Calculations on Sn-substituted rutile TiO2 (1 Sn_Ti per 8-f.u. cell) ((110) film at +2% biaxial strain, space group Cm, the ideal rutile cell's axes a ≤ b, single domain at 0 K and fixed strain) with PBEsol (remark: the same calculation in r2SCAN+rVV10 missed its lab check; the cell is polar, so this may be a frozen ferroelectric's response; undoped rutile TiO2 comes out much too soft) yield a minimum eigenvalue of the total (electronic + ionic) dielectric tensor of 85.0, a middle eigenvalue of the static dielectric tensor of 99.0 and a largest principal zero-frequency dielectric constant of 203. Calculations on rutile-type TiO2 with 1 Mg and 2 Ta substituted on the Ti sublattice per 8-formula-unit cell (Imm2 symmetry, lowest in energy of the configurations tested, zero-stress cell, axes as in ideal rutile (a ≤ b), single domain at constant strain and 0 K) with PBEsol (remark: the same calculation in r2SCAN+rVV10 missed its lab check; a very soft mode makes the permittivity uncertain along one axis; functionals disagree on how polar it is; the cell is polar, so this may be a frozen ferroelectric's response; undoped rutile TiO2 comes out much too soft) yield a minimum eigenvalue of the total (electronic + ionic) dielectric tensor of 74.4, a middle eigenvalue of the static dielectric tensor of 148 and a largest principal zero-frequency dielectric constant of 225. Calculations on a (111) superlattice composed of the perovskites SrTiO3 and CaHfO3 (2 and 2 cation planes in turn, stress-free, space group R3, pseudocubic axes a ≤ b ≤ c, single domain at 0 K and fixed strain) with LDA (remark: the same calculation in r2SCAN+rVV10 missed its lab check; the cell is polar, so this may be a frozen ferroelectric's response; omits the quantum motion that keeps real SrTiO3 non-polar) yield a minimum eigenvalue of the total (electronic + ionic) dielectric tensor of 34.0, a middle eigenvalue of the static dielectric tensor of 34.7 and a largest principal zero-frequency dielectric constant of 34.8. Calculations on a (001) superlattice composed of the perovskites SrTiO3 and CaZrO3 (1 and 1 cation planes in turn, stress-free, space group Pc, pseudocubic axes a ≤ b, single domain at 0 K and fixed strain) with PBEsol (remark: the same calculation in r2SCAN+rVV10 missed its lab check; a very soft mode makes the permittivity uncertain normal to the layers; the cell is polar, so this may be a frozen ferroelectric's response; omits the quantum motion that keeps real SrTiO3 non-polar) yield a minimum eigenvalue of the total (electronic + ionic) dielectric tensor of 33.8, a middle eigenvalue of the static dielectric tensor of 51.1 and a largest principal zero-frequency dielectric constant of 100. Calculations on SrTiO3 (perovskite, 8 f.u. cell, 1 Ce in place of Ti) (stress-free, space group R3, pseudocubic axes a ≤ b ≤ c, single domain at 0 K and fixed strain) with r²SCAN+rVV10 with PBEsol's Born charges and ε∞ (remark: this method missed its lab check; the cell is polar, so this may be a frozen ferroelectric's response; omits the quantum motion that keeps real SrTiO3 non-polar) yield a minimum eigenvalue of the total (electronic + ionic) dielectric tensor of 41.8, a middle eigenvalue of the static dielectric tensor of 55.8 and a largest principal zero-frequency dielectric constant of 55.8. With LDA, we obtain for rutile TiO2 with 1 Ba for Ti and 2 Ta for Ti in 16 formula units (lowest arrangement found, stress-free, space group P1, the ideal rutile cell's axes a ≤ b, single domain at 0 K and fixed strain) (remark: the same calculation in r2SCAN+rVV10 missed its lab check; the rutile cell is partly reconstructed; the rutile cell can't hold a distortion that may lower it; the cell is polar, so this may be a frozen ferroelectric's response; undoped rutile TiO2 comes out much too soft) a minimum eigenvalue of the total (electronic + ionic) dielectric tensor of 65.0, a middle eigenvalue of the static dielectric tensor of 138 and a largest principal zero-frequency dielectric constant of 229. With r²SCAN+rVV10 with PBEsol's Born charges and ε∞, we obtain for CaTiO3 in its perovskite form ((001) film clamped to the lattice of SrVO3, space group P21/m, pseudocubic axes a ≤ b, single domain at 0 K and fixed strain) (remark: this method missed its lab check; functionals disagree over twofold along one direction; r2SCAN+rVV10 overestimates undoped CaTiO3's permittivity) a minimum eigenvalue of the total (electronic + ionic) dielectric tensor of 367, a middle eigenvalue of the static dielectric tensor of 840 and a largest principal zero-frequency dielectric constant of 1160. Calculations on oxygen-deficient Er-doped rutile TiO2 (2 Ti-site Er and 1 O vacancy in 8 f.u.) (Imm2 symmetry, lowest in energy of the configurations tested, zero-stress cell, axes as in ideal rutile (a ≤ b), single domain at constant strain and 0 K) with r²SCAN+rVV10 with PBEsol's Born charges and ε∞ (remark: this method missed its lab check; undoped rutile TiO2 comes out much too soft) yield a minimum eigenvalue of the total (electronic + ionic) dielectric tensor of 14.1, a middle eigenvalue of the static dielectric tensor of 41.6 and a largest principal zero-frequency dielectric constant of 46.3. Calculations on SrTiO3 (perovskite, 8 f.u. cell, 5 Ca in place of Sr) (one quasi-random cell, stress-free, space group Pm, pseudocubic axes a ≤ b ≤ c, single domain at 0 K and fixed strain) with PBEsol (remark: the same calculation in r2SCAN+rVV10 missed its lab check; the perovskite cell's tilts and polarity may come from its cation order; the cell is polar, so this may be a frozen ferroelectric's response; omits the quantum motion that keeps real SrTiO3 non-polar) yield a minimum eigenvalue of the total (electronic + ionic) dielectric tensor of 110, a middle eigenvalue of the static dielectric tensor of 177 and a largest principal zero-frequency dielectric constant of 460. Calculations on a (110) superlattice of rock-salt MgO and CaO (3 and 1 cation planes in turn, stress-free, space group Pmmm, pseudocubic axes a ≤ b, single domain at 0 K and fixed strain) with LDA (remark: not checked against measurements; r2SCAN+rVV10 misses the rise in permittivity seen in real (Be,Mg)O films) yield a minimum eigenvalue of the total (electronic + ionic) dielectric tensor of 12.4, a middle eigenvalue of the static dielectric tensor of 15.5 and a largest principal zero-frequency dielectric constant of 17.1. With PBEsol, we obtain for anatase-type TiO2 with 4 substitutional Ta and 1 vacancy, all on the Ti sublattice, per 16-formula-unit cell (minimum-energy configuration among those examined, no residual stress, sp. gr. C2, anatase parent-cell axes (a ≤ b), monodomain at constant strain and 0 K) (remark: the same calculation in r2SCAN+rVV10 missed its lab check; a very soft mode makes the permittivity uncertain along one axis; functionals disagree over twofold along one direction; functionals disagree on whether it's polar) a minimum eigenvalue of the total (electronic + ionic) dielectric tensor of 24.9, a middle eigenvalue of the static dielectric tensor of 177 and a largest principal zero-frequency dielectric constant of 209. Calculations on GdScO3 in its perovskite form (pseudomorphic (001) layer, in-plane strain εxx = εyy = -2%, P21/m, pseudocubic axes b ≥ a, one domain, constant-strain conditions at 0 K) with PBEsol (remark: not checked against measurements) yield a minimum eigenvalue of the total (electronic + ionic) dielectric tensor of 20.5, a middle eigenvalue of the static dielectric tensor of 28.3 and a largest principal zero-frequency dielectric constant of 29.1.